According to DFT-PBEsol, Ga5N2PAs2 (R3m) (-2.4% biaxial strain in the (0001) plane) has a volume of 17 A^3/atom. At the MACE-MPA-0 (machine-learned potential) level, Ir3Au (I4/mmm) shows a second-order elastic constant C44 of 147.3 GPa, a polycrystalline Poisson's ratio ν (Hill average) of 0.323, a polycrystalline longitudinal sound velocity of 4.639 km s⁻¹, a transverse wave speed c_T in a polycrystalline solid of 2.371 km s⁻¹ and a Θ_D (elastic) of 321.2 K.